Ni6BSi2 (P31m) was studied in HSE, where its D(E) averaged from about 0.4 eV below to about 0.4 eV above EF equals 0.295 states/eV per atom.